DFT results

Compound; Space group; System; Theory; Result
Ag5Zn2Ga4; P-1; neutral Ag vacancy (site 3 of 3), 33-atom cell; HSE06; density of states within about 0.4 eV of the Fermi energy 0.237 states/eV per atom
tetragonal Ca2Ir4ZnGa3; P-4m2, No. 115; Al substitutional on Ga (Al_Ga) (5-fold site), 16.7% Al doping; r2SCAN; density of states within about 0.4 eV of the Fermi energy 0.346 states/eV per atom
A15 Mo3Si; Pm-3n; In substituting for Si, 25% In; LDA+SOC; density of states within about 0.4 eV of the Fermi energy 0.501 states/eV per atom
orthorhombic LaY3As4; Cmmm, No. 65; neutral Y vacancy (V_Y) (site 1 of 2), supercell size: 48 atoms; LDA; density of states within about 0.4 eV of the Fermi energy 0.232 states/eV per atom
MgScSe2; R3m; Cl substituting for Se (site 1 of 2), 1 in 14; r2SCAN+SOC; density of states within about 0.4 eV of the Fermi energy 0.500 states/eV per atom
monoclinic SrPtPd2As; C2/m, No. 12; Mg substitutional on Sr (Mg_Sr), substituted fraction x = 1/6; r2SCAN+SOC; density of states within about 0.4 eV of the Fermi energy 0.433 states/eV per atom
ScSbSeTe2; C2/m; neutral Te-on-Se antisite (next to 6 Sb), 30-atom cell; LDA; density of states within about 0.4 eV of the Fermi energy 0.217 states/eV per atom
rhombohedral Y8C3NSe4; R-3m, No. 166; P substitutional on Se (P_Se) (site 1 of 2), substituted fraction x = 1/8; HSE06; density of states within about 0.4 eV of the Fermi energy 0.093 states/eV per atom
cubic Hf4Co7Si6; Im-3m, No. 229; Au substitutional on Co (Au_Co) (6-fold site), substituted fraction x = 1/14; v2-sregTM; density of states within about 0.4 eV of the Fermi energy 0.576 states/eV per atom
La2Cu3GaGe4; P-4m2; Pb substituting for Ge (site 1 of 3), 1 in 16; LDA; density of states within about 0.4 eV of the Fermi energy 0.265 states/eV per atom
tetragonal VRuAg2; P4/nmm, No. 129; -; r2SCAN+SOC; density of states within about 0.4 eV of the Fermi energy 0.512 states/eV per atom
tetragonal MnAu12Ag3; P4/mmm, No. 123; neutral Ag vacancy (V_Ag) (site 1 of 2), supercell size: 32 atoms; r2SCAN+rVV10; "density of states within about 0.4 eV of the Fermi energy 0.315 states/eV per atom; near-EF spin polarization -7.05 %; total spin magnetic moment of the cell 9.355 Bohr magnetons; largest local spin magnetic moment μ_spin 4.486 Bohr magnetons"
orthorhombic Mg4La2PtCu; Amm2, No. 38; Mn substitutional on Cu (Mn_Cu), substituted fraction x = 1/4; optB88-vdW; density of states within about 0.4 eV of the Fermi energy 0.634 states/eV per atom
hexagonal Mg4Ir2GeSi; P-6m2, No. 187; -; rev-vdW-DF2; density of states within about 0.4 eV of the Fermi energy 0.254 states/eV per atom
orthorhombic ScHfIr2; Cmmm, No. 65; -; PBEsol; density of states within about 0.4 eV of the Fermi energy 0.534 states/eV per atom
tetragonal PtPd6Au; P4/mmm, No. 123; neutral Pd vacancy (V_Pd) (next to 2 Au, 8 Pd and 2 Pt), supercell size: 32 atoms; HSE06; density of states within about 0.4 eV of the Fermi energy 1.015 states/eV per atom